Calculated properties

| compound | functional | remark | reaction enthalpy ΔHr (298 K) [kJ mol⁻¹] | free enthalpy of reaction ΔrG at 100 °C and 1 bar [kJ mol⁻¹] | free enthalpy of reaction ΔrG at 200 °C and 1 bar [kJ mol⁻¹] | free enthalpy of reaction ΔrG at 300 °C and 1 bar [kJ mol⁻¹] | free enthalpy of reaction ΔrG at 400 °C and 1 bar [kJ mol⁻¹] |
|---|---|---|---|---|---|---|---|
| gas-phase protolysis CoCp2 + CH3OH → Co(CH3O)Cp + CpH | ωB97M-V//ωB97X-D3(BJ) | this method missed its lab check on transition metals' reaction enthalpies | 86.9 | 67.3 | 62.5 | 57.9 | 53.4 |